rutile magnesium difluoride, Pb_Mg center
functional: DD-RSH-CAM
d_min(Pb–F), q = +2: 2.01 angstrom
off-centre displacement of the Pb atom at charge +2: 0.00 angstrom
d_min(Pb–F), q = +1: 2.16 angstrom
off-centre displacement of the Pb atom at charge +1: 0.02 angstrom
d_min(Pb–F), q = 0: 2.31 angstrom
off-centre displacement of the Pb atom at charge 0: 0.13 angstrom